Calculated properties

HfMn3Ga8 (P3m1) / rSCAN / magnetic moment 0.9 μB/atom
CsLiO2 (C2/c) / LDA (remark: doubtful: it includes the strain energy of another functional's geometry) / ΔE_f -1.5 eV per atom
Ba2Ca4TiO8 (I4/mmm) / r2SCAN / cell volume per atom 16 Å³ per atom
BaSrPt2Pb6 (Amm2), on the lattice of BaSrPt2Sn6 / TM / density of electronic states g(E) within roughly 0.2 eV on either side of the Fermi level 0.380 states/eV per atom
CrMo2SiN2 (P4mm) / HSE06 (remark: doubtful: it includes the strain energy of another functional's geometry) / ΔE_f 0.0 eV per atom
Hf6NiAs2 (P-62m), on the lattice of Ti6NiAs2 / r2SCAN / density of electronic states g(E) within roughly 0.2 eV on either side of the Fermi level 0.557 states/eV per atom
MnFeGe (Pmmn), at 6 GPa / rev-vdW-DF2+SOC / computed E_g 0.0 eV
PbLaPSe (R3m) / r2SCAN / cell volume per atom 29 Å³ per atom
Nb2SSeTe2 (P3m1), P3m1 order with 27% unlike pairs / r2SCAN / density of electronic states g(E) within roughly 0.4 eV on either side of the Fermi level 0.766 states/eV per atom
C3H3BrN2Se3 (P21/m) / rVV10 / lowest ω_opt(Γ) (< 0 if imaginary) -28.94 cm^-1
NiRuF6 (P312) / PBEsol / density of electronic states g(E) within roughly 0.2 eV on either side of the Fermi level 0.587 states/eV per atom / spin polarization around the Fermi energy -99.91 % / max. atomic spin moment m_s 1.642 μ_B
Y2Au5P2 (P4/mmm) / PBEsol / bulk modulus B_0 121 GPa
Xe (xenon) (P63/mmc), at 4 GPa / HSE06+D3 / computed direct gap E_g,dir 7.690 eV / enthalpy difference with respect to fcc -0.16 meV atom⁻¹; vs lab value: Xe (solid, Fm-3m) at ambient pressure: band gap = 9.3 eV (55 K)
BaIrGa6 (P4/mmm) / optB88-vdW / density of electronic states g(E) within roughly 0.2 eV on either side of the Fermi level 0.369 states/eV per atom
Na2InGaSe4 (I-4) / OFR2 / computed E_g 1.9 eV
Sn3SiC4 (P-6m2) / r2SCAN+rVV10 / crystallographic density D_x 5.724 g/cm³ / nearest-neighbor distance averaged over all atoms 2.054 Å / a 3.511 Å / lattice parameter c 11.75 Å / mean distance between the tin site and the 3 closest atoms 2.112 Å
CaBi2GeO6 (R3) / vdW-DF2 / computed direct gap E_g,dir 3.189 eV
TiCo7 (Fm-3m), -2.25% biaxial strain in the (001) plane, other dimensions held / LDA / density of electronic states g(E) within roughly 0.2 eV on either side of the Fermi level 1.508 states/eV per atom / spin polarization around the Fermi energy 2.48 % / max. atomic spin moment m_s 1.106 μ_B
Sc3In2Al2N7 (R3m) / PET-OMAD-S (machine-learned potential) / bulk modulus B_0 200 GPa
Ag2Sn (Cmcm), on the lattice of Ag2Al / r2SCAN / Θ_D (elastic) 259.1 K
Y2CuGe6 (Amm2), -2% uniaxial strain along [010] / r2SCAN / first-shell Ge bond distance (max.) 2.491 Å / average lateral strain 0.478 %
LaTlS2 (R-3m), on the lattice of LaTlSe2 / PBEsol / Θ_D (elastic) 190.7 K
Mg6Pd8SbAs (P2/m), +0.5% biaxial strain in the (001) plane / r2SCAN / density of electronic states g(E) within roughly 0.4 eV on either side of the Fermi level 0.318 states/eV per atom / strain energy per atom 0.530 meV atom⁻¹ / mean in-plane stress σ_∥ (positive = tensile) 1.064 GPa
Sn2InTe4 (P2/m) / r2SCAN / Θ_D (elastic) 184.4 K